Computed values

Compound & Space group & Case & Functional & Remark & Result \\
\hline
ordered Sn$_{0.25}$Si$_{0.75}$C & P3m1 & - & PBEsol & - & formation energy 0.11 eV/atom \\
In$_{2}$GaAlO$_{6}$ & P$\bar{6}$m2 & substitutional mercury on the aluminum site, 1 of 4 replaced & LDA & doubtful: it includes the strain energy of another functional's geometry & substitution energy 8.38 eV \\